Calculations on the gas-phase reaction PMe3 + H2O → PMe2(OH) + CH4 with PBE0-D3(BJ) yield an imaginary frequency of the transition state (absolute value) of 704 1/cm, a RTS(O-H) for bond breaking of 1.055 angstrom, a RTS(P-C) for bond breaking of 2.346 angstrom, a forming C-H bond length in the transition state of 1.585 angstrom and a forming P-O bond length in the transition state of 2.041 angstrom.
Calculations on the gas-phase reaction SeH(OtBu) → Se + tBuOH with PBE0-D3(BJ) yield an imaginary frequency of the transition state (absolute value) of 1529 1/cm, a RTS(Se-H) for bond breaking of 1.590 angstrom, a RTS(Se-O) for bond breaking of 1.980 angstrom and a forming O-H bond length in the transition state of 1.309 angstrom.
With PBE0-D3(BJ), we obtain for the gas-phase reaction AlH2(NEtMe) → AlH + HNEtMe an imaginary frequency of the transition state (absolute value) of 1378 1/cm, a RTS(Al-H) for bond breaking of 1.694 angstrom, a RTS(Al-N) for bond breaking of 1.914 angstrom and a forming N-H bond length in the transition state of 1.499 angstrom.
With PBE0-D3(BJ), we obtain for the gas-phase reaction Ir(Me-amd)3 + H2O → Ir(OH)(Me-amd)2 + HMe-amd (Me-amd: N,N'-dimethylacetamidinato) an imaginary frequency of the transition state (absolute value) of 158 1/cm, a RTS(O-H) for bond breaking of 1.000 angstrom, a RTS(Ir-N) for bond breaking of 2.802 angstrom, a forming N-H bond length in the transition state of 1.671 angstrom and a forming Ir-O bond length in the transition state of 2.859 angstrom.
With PBE0-D3(BJ), we obtain for the gas-phase reaction InH3 + NH3 → InH2(NH2) + H2 an imaginary frequency of the transition state (absolute value) of 1276 1/cm, a RTS(N-H) for bond breaking of 1.438 angstrom, a RTS(In-H) for bond breaking of 2.091 angstrom, a d‡(H···H), forming bond of 0.967 angstrom and a forming In-N bond length in the transition state of 2.176 angstrom.
Calculations on the gas-phase reaction GeMe3(NHEt) → GeHMe3 + HN=CHMe with PBE0-D3(BJ) yield an imaginary frequency of the transition state (absolute value) of 748 1/cm, a RTS(C-H) for bond breaking of 1.375 angstrom, a RTS(Ge-N) for bond breaking of 2.313 angstrom and a forming Ge-H bond length in the transition state of 1.758 angstrom.
With PBE0-D3(BJ), we obtain for the gas-phase reaction Pb(NEtMe)4 → Pb(NHMe)(NEtMe)3 + C2H4 an imaginary frequency of the transition state (absolute value) of 1339 1/cm, a RTS(C-H) for bond breaking of 1.626 angstrom, a RTS(N-C) for bond breaking of 1.528 angstrom and a forming N-H bond length in the transition state of 1.178 angstrom.
With PBE0-D3(BJ), we obtain for the gas-phase reaction Ag(NEtMe) → AgH + MeN=CHMe an imaginary frequency of the transition state (absolute value) of 1022 1/cm, a RTS(C-H) for bond breaking of 1.465 angstrom, a RTS(Ag-N) for bond breaking of 2.346 angstrom and a forming Ag-H bond length in the transition state of 1.859 angstrom.
Calculations on the gas-phase reaction Sb(NHtBu)3 → Sb(NH2)(NHtBu)2 + Me2C=CH2 with PBE0-D3(BJ) yield an imaginary frequency of the transition state (absolute value) of 913 1/cm, a RTS(C-H) for bond breaking of 1.714 angstrom, a RTS(N-C) for bond breaking of 1.574 angstrom and a forming N-H bond length in the transition state of 1.129 angstrom.
With PBE0-D3(BJ), we obtain for the gas-phase reaction ZrCl3(NHEt) → ZrCl3(NH2) + C2H4 an imaginary frequency of the transition state (absolute value) of 1813 1/cm, a RTS(C-H) for bond breaking of 1.305 angstrom, a RTS(N-C) for bond breaking of 2.198 angstrom and a forming N-H bond length in the transition state of 1.496 angstrom.
Calculations on the gas-phase reaction SiH3OH → SiH2O + H2 with PBE0-D3(BJ) yield an imaginary frequency of the transition state (magnitude) of 1348 1/cm, a r(Si···H) of the scissile bond in the transition structure of 1.756 angstrom, a r(O···H) of the scissile bond in the transition structure of 1.508 angstrom and a d(H–H) at the saddle point for the bond being formed of 0.942 angstrom.
Calculations on the gas-phase reaction BMe3 + H2O → BMe2(OH) + CH4 with PBE0-D3(BJ) yield an imaginary frequency of the transition state (absolute value) of 1308 1/cm, a RTS(O-H) for bond breaking of 1.231 angstrom, a RTS(B-C) for bond breaking of 1.807 angstrom, a forming C-H bond length in the transition state of 1.384 angstrom and a forming B-O bond length in the transition state of 1.608 angstrom.
Calculations on the gas-phase reaction ZnCl(O2CH) → ZnHCl + CO2 with PBE0-D3(BJ) yield an imaginary frequency of the transition state (absolute value) of 481 1/cm, a RTS(C-H) for bond breaking of 1.477 angstrom, a RTS(Zn-O) for bond breaking of 3.406 angstrom and a forming Zn-H bond length in the transition state of 1.668 angstrom.
With PBE0-D3(BJ), we obtain for the gas-phase reaction SiHMe(OEt)2 → SiMe(OEt) + EtOH an imaginary frequency of the transition state (absolute value) of 1468 1/cm, a RTS(Si-H) for bond breaking of 1.638 angstrom, a RTS(Si-O) for bond breaking of 1.901 angstrom and a forming O-H bond length in the transition state of 1.251 angstrom.
Calculations on the gas-phase reaction Hf(NEtMe)4 → HfH(NEtMe)3 + MeN=CHMe with PBE0-D3(BJ) yield an imaginary frequency of the transition state (absolute value) of 163 1/cm, a RTS(C-H) for bond breaking of 2.157 angstrom, a RTS(Hf-N) for bond breaking of 2.410 angstrom and a forming Hf-H bond length in the transition state of 1.927 angstrom.
With PBE0-D3(BJ), we obtain for the gas-phase reaction TiCl3(OEt) → TiHCl3 + MeCHO an imaginary frequency of the transition state (absolute value) of 131 1/cm, a RTS(C-H) for bond breaking of 2.211 angstrom, a RTS(Ti-O) for bond breaking of 2.134 angstrom and a forming Ti-H bond length in the transition state of 1.697 angstrom.
Calculations on the gas-phase reaction TaCl5 + H2O → TaCl4(OH) + HCl with PBE0-D3(BJ) yield an imaginary frequency of the transition state (absolute value) of 512 1/cm, a RTS(O-H) for bond breaking of 1.416 angstrom, a RTS(Ta-Cl) for bond breaking of 2.762 angstrom, a forming Cl-H bond length in the transition state of 1.417 angstrom and a forming Ta-O bond length in the transition state of 2.017 angstrom.
With PBE0-D3(BJ), we obtain for the gas-phase reaction Hf(tBu)(OMe)3 → HfH(OMe)3 + Me2C=CH2 an imaginary frequency of the transition state (absolute value) of 488 1/cm, a RTS(C-H) for bond breaking of 1.670 angstrom, a RTS(Hf-C) for bond breaking of 2.529 angstrom and a forming Hf-H bond length in the transition state of 1.900 angstrom.
With PBE0-D3(BJ), we obtain for the gas-phase reaction Cd(OEt)2 → CdH(OEt) + MeCHO an imaginary frequency of the transition state (absolute value) of 692 1/cm, a RTS(C-H) for bond breaking of 1.497 angstrom, a RTS(Cd-O) for bond breaking of 2.254 angstrom and a forming Cd-H bond length in the transition state of 1.824 angstrom.
With PBE0-D3(BJ), we obtain for the gas-phase reaction ZnI2 + HF → ZnFI + HI an imaginary frequency of the transition state (absolute value) of 164 1/cm, a RTS(F-H) for bond breaking of 1.647 angstrom, a RTS(Zn-I) for bond breaking of 2.901 angstrom, a forming I-H bond length in the transition state of 1.673 angstrom and a forming Zn-F bond length in the transition state of 1.808 angstrom.
Calculations on the gas-phase reaction LaCp3 + HF → LaCp2F + CpH with PBE0-D3(BJ) yield an imaginary frequency of the transition state (absolute value) of 948 1/cm, a RTS(F-H) for bond breaking of 1.224 angstrom, a RTS(La-C) for bond breaking of 3.062 angstrom, a forming C-H bond length in the transition state of 1.350 angstrom and a forming La-F bond length in the transition state of 2.386 angstrom.
Calculations on the gas-phase reaction BH2(OMe) → BH + MeOH with PBE0-D3(BJ) yield an imaginary frequency of the transition state (absolute value) of 1202 1/cm, a RTS(B-H) for bond breaking of 1.583 angstrom, a RTS(B-O) for bond breaking of 1.510 angstrom and a forming O-H bond length in the transition state of 1.055 angstrom.
Calculations on the gas-phase reaction Ta(nPr)F4 → TaHF4 + propene with PBE0-D3(BJ) yield an imaginary frequency of the transition state (absolute value) of 385 1/cm, a RTS(C-H) for bond breaking of 1.693 angstrom, a RTS(Ta-C) for bond breaking of 2.389 angstrom and a forming Ta-H bond length in the transition state of 1.812 angstrom.
With PBE0-D3(BJ), we obtain for the gas-phase reaction Mo(NEtMe)6 + H2O → Mo(NEtMe)5(OH) + HNEtMe an imaginary frequency of the transition state (absolute value) of 173 1/cm, a RTS(O-H) for bond breaking of 1.381 angstrom, a RTS(Mo-N) for bond breaking of 2.459 angstrom, a forming N-H bond length in the transition state of 1.097 angstrom and a forming Mo-O bond length in the transition state of 2.607 angstrom.